GGA-PBEsol predicts that the band of the Si-O stretch of OH bonded to In and Si (mixed with the motion of the slab's own bonds; one mode per cell) at the reacting site before the step In-O-H* + HfCl4 → In-O-HfCl3* + HCl (earlier: InMe3 binds at O-H and loses Me as CH4, then H2O replaces the grafted group's Me with OH, releasing CH4 (twice)) on hydroxylated α-cristobalite SiO₂(101) (single silanols, 4.9 OH/nm²) (computational cell 1.6 nm² in area) (remark: such values missed their lab check in r2SCAN+rVV10) has a ν̃_harm of 821 cm^-1.
GGA-PBEsol gives the band of the bend of OH bonded to Ga and In (the higher in wavenumber of 2 such; one mode per cell) at the reacting site after the step O-H* + O-MoO2Cl* → (O)2MoO2* + HCl (earlier: MoO2Cl2 binds at O-H and loses Cl as HCl) on amorphous InGaZnO4 with 6.9 OH per nm² (1.2 nm² cell) (remark: such values missed their lab check in r2SCAN+rVV10; one small patch, and a learned potential made the glass; the product may have lower forms) a ν̃_harm of 1083 cm^-1.
r2SCAN meta-GGA predicts that the Al_Hf-Hᵢ associate in HfO₂ [Pca2₁, No. 29] (charge 0, C1 symmetry, local vibrational mode: the 2nd highest of 2, a bend or wag of H across its bond to O) has a ν_harm of 1105 cm^-1, a harmonic LVM frequency ω after D-for-H substitution at the defect of 813 cm^-1 and a ¹⁸O-labelled mode wavenumber in the harmonic approximation (label replacing one ¹⁶O at 0.98 Å from the H of the defect) of 1103 cm^-1.
r²SCAN+rVV10 gives the band of the wag of GeH2 bonded to Ge (one mode per cell) at the reacting site after the step Ge2H6(g) → Ge2H5* + H* (at neighbouring atoms of two dimers in one row (bare Si and bare Ge)) on clean Si(001)-2×1 (2.4 nm² cell) (remark: the product may have lower forms) a ν̃_harm of 503 cm^-1 and a harmonic vibrational frequency upon H-to-D isotopic substitution of 366 cm^-1.
GGA-PBEsol predicts that the band of the skeletal bend at CH bonded to two C and two Mo (one mode per cell) at the reacting site after the step Pt(MeCp)Me3 → Pt(MeCp)Me2* + Me* on bare molybdenum (110) substrate (computational cell 1.1 nm² in area) (remark: such values missed their lab check in r2SCAN+rVV10; other bonds also changed, which the equation doesn't show; the product may have lower forms) has a ν̃_harm of 621 cm^-1.
HSE06 hybrid DFT predicts that the C_Ge-V_Ge associate in diamond-cubic Ge (at the measured lattice, charge -2, C3v symmetry, local vibrational mode: the only one, 2-fold degenerate) has a harmonic vibrational frequency (64-site supercell, single k-point) of 620 cm^-1.
PBEsol at r²SCAN's lattice predicts that the Sc_Ga-Beᵢ associate in hexagonal GaN (charge +2, Cs symmetry, local vibrational mode: the 2nd highest of 7) has a ν_harm of 814 cm^-1.